Computed values

Formula; System; Functional; Remark; Result
bare, unpassivated (10-10) AlN; "C atom (in C4H12N2Sn; bonded to 3 H and N; C-N 1.44 Å; one of 2 alike) of reacted Sn(NMe2)4 (split into C4H12N2Sn (on Al and N), C2H6N (on Al and N) and C2H6N (on Al)), θ = 0.59 nm⁻²"; r2SCAN ΔSCF on r2SCAN+rVV10 geometries; "not checked against measurements; other products may be lower"; "ΔBE(C 1s) relative to C bound to 3 H and N in TDMASn vapor -1.30 eV; initial-state contribution to the C 1s core-level shift relative to C bonded to 3 H and N in gas-phase Sn(NMe2)4 -0.18 eV; final-state component of the C 1s XPS shift relative to C with 3 H and N neighbors in gaseous tetrakis(dimethylamido)tin -1.12 eV"
silanol-terminated SiO2 (α-cristobalite, (101) face) with 4.9 single ≡Si–OH sites per nm²; "C atom (in C10H25HfN2O; bonded to 3 H and N; C-N 1.44 Å) of the adsorbed product of the step O-Hf(NEtMe)3* + tBuOH → O-Hf(NEtMe)2(OtBu)* + HNEtMe (earlier: Hf(NEtMe)4 binds at O-H and loses NEtMe as HNEtMe), θ = 0.61 nm⁻²"; HSE06 ΔSCF on r2SCAN+rVV10 geometries; "not checked against measurements; the product may have lower forms"; C 1s binding-energy shift relative to gas-phase Hf(NEtMe)4 (C bonded to 3 H and N), averaged over 4 atoms of this kind -0.18 eV
H/Ge(100)-(2×1) (1 ML, one H per dimer atom); "C atom (in C6H14N; bonded to 3 H and C; one of 4 alike) of the adsorbed product of the step Ge-H* + SiH3(NiPr2) → Ge-NiPr2* + SiH4, θ = 0.78 nm⁻²"; PBEsol ΔSCF on r2SCAN+rVV10 geometries; "not checked against measurements; the product may have lower forms"; C 1s BE shift (reference: C attached to C and 3 H in SiH3(NiPr2) vapor) -1.28 eV
gaseous acetaldehyde (MeCHO); C atom (bonded to H, O and C), isolated molecule; all-electron r2SCAN ΔSCF on r2SCAN+rVV10 geometries; -; carbon 1s core-electron binding energy shift (ΔCEBE) from C bonded to 4 H in gaseous CH4 3.19 eV
SiO2 on 4H-SiC(1-100); "C atom (bonded to 3 Si at 1.78 to 1.79 Å; 3.4 Å from the defect's centre; 1.2 Å into the 4H-SiC from the interface) at interstitial C (charge -1; spin moment 1 μB; 1.2 Å into the amorphous SiO2 from the interface) in a stack"; r2SCAN ΔSCF on HSE06 geometries; "atoms' shifts narrowly missed their lab check; one small model of the interface; the mean of any spin-split line"; C 1s BE shift (reference: mean peak position inside defect-free 4H-SiC) -2.31 eV
hydroxylated monoclinic HfO2(-111), with 2.3 terminal OH and 2.3 bridging OH per nm²; "C atom (in C5CrO5; bonded to O and Cr; C-O 1.15 Å, C-Cr 1.84 Å) of the adsorbed product of the step Cr(CO)6 → Cr(CO)5* + CO, coverage 0.76 per nm²"; HSE06 ΔSCF on r2SCAN+rVV10 geometries; "not checked against measurements; the product may have lower forms; less sure, as electrons probably drifted into a level that the hole pulls down"; C 1s BE shift (ref. C bound to O and Cr in Cr(CO)6 gas) -1.72 eV
amorphous Ta2O5 surface at a coverage of 4.7 OH per nm²; C atom (bonded to 2 C and N) of intact adsorbed aniline, θ = 0.79 nm⁻²; HSE06 ΔSCF on r2SCAN+rVV10 geometries; "not checked against measurements; one small patch, and a learned potential made the glass; the surface is metastable, as it has a lower form"; C 1s binding energy minus that of C attached to N and 2 C in gas-phase C₆H₅NH₂ -0.62 eV
(100)-oriented Si0.5Ge0.5 with a bare surface (tilted dimers, p(2×2) superstructure); C atom (bonded to 2 H and C, and to Si of the surface) of intact adsorbed C2H4, θ = 0.82 nm⁻²; HSE06 ΔSCF on r2SCAN+rVV10 geometries; "not checked against measurements; one random arrangement of the alloy"; C 1s BE shift (reference: C attached to C and 2 H in C2H4 vapor) -2.12 eV
bare Ru(0001) surface; "C atom (in C4H9S; bonded to 2 H and 2 C; one of 2 alike) of reacted BuSH (split into C4H9S (on Ru) and H (on Ru)), θ = 0.99 nm⁻²"; r2SCAN ΔSCF on r2SCAN+rVV10 geometries; "not checked against measurements; other products may be lower"; "core-level C 1s binding-energy shift (relative to C bonded to 2 H and 2 C in gaseous BuSH, the lower in binding energy of 2 such, after adding the adsorbate-free surface's work function) -1.12 eV; initial-state part of the C 1s shift (relative to C bonded to 2 H and 2 C in gaseous BuSH, the lower in binding energy of 2 such, after adding the adsorbate-free surface's work function) 1.14 eV; final-state (screening) part of the C 1s shift (relative to C bonded to 2 H and 2 C in gaseous BuSH, the lower in binding energy of 2 such, after adding the adsorbate-free surface's work function) -2.26 eV"
bare, unpassivated (111) Cu2O; "C atom (in CH3; bonded to 3 H, and to O of the surface; one of 2 alike) of reacted AlMe3 (split into CH3Al (on O), CH3 (on O) and CH3CuO (with CuO from the slab, with no bond to the surface)), θ = 0.81 nm⁻²"; HSE06 ΔSCF on r2SCAN+rVV10 geometries; "not checked against measurements; another termination may be more stable; the surface is metastable, as it has a lower form; includes a rearrangement of the slab; other products may be lower; less sure, as electrons probably drifted into a level that the hole pulls down"; C 1s XPS chemical shift vs. gas-phase Al(CH3)3 (its C bonded to 3 H and Al) 1.82 eV
bare Pt(111) surface; "C atom (in C2H5; bonded to 3 H and C) of the adsorbed product of the step ZnEt2 → ZnEt* + Et*, θ = 0.94 nm⁻²"; PBEsol ΔSCF on r2SCAN+rVV10 geometries; "not checked against measurements; the program warned about the relaxation's electronic state; the product may have lower forms"; C 1s CLS (reference: C bonded to 3 H and C in gas-phase Et2Zn, work function φ of the adsorbate-free surface added) -1.09 eV
β-Si3N4(0001) with 6.0 NH2 and 6.0 NH per nm²; "C atom (in C8H20N3W; bonded to 3 H and C; one of 6 alike) of the adsorbed product of the step N-W(NtBu)2(NMe2)* + NH3 → N-W(NtBu)2(NH2)* + HNMe2 (earlier: W(NtBu)2(NMe2)2 binds at N-H and loses NMe2 as HNMe2), coverage 0.67 per nm²"; PBEsol ΔSCF on r2SCAN+rVV10 geometries; "not checked against measurements; the product may have lower forms"; core-level C 1s binding-energy shift (relative to C bonded to 3 H and C in gaseous W(NtBu)2(NMe2)2) -0.95 eV